First-principles data

crystal, symmetry, functional, remark, highest phonon wavenumber at q = 0 (without LO–TO splitting) [cm⁻¹]
B2NP, P-6m2, rev-vdW-DF2, without LO-TO splitting, 1340